Compound  Case  Method  Remark  N_contacts/A for Sc(film)–Si(electrode) [per nm²]  Minimum distance between Sc in the film and Si in the electrode [angstrom]  Average length of interfacial contacts between Sc atoms of the film and Si atoms of the electrode [angstrom]
(0001)-oriented wurtzite Al0.75Sc0.25N between short-circuited silicon-terminated NiSi2(111) electrodes  8 cation planes thick, ordered alloy with zigzag chains of the rarer cation, fluorite-type NiSi2 strained to fit the film, abrupt single-domain model, at the interface that the polarization points toward  r2SCAN+rVV10  not checked against measurements  8.4  3.08  3.10